Calculated properties

r²SCAN predicts that Au2InScSe3S [P1] (remark: doubtful) has a hole effective mass (harmonic mean over directions) of 0.849 m₀.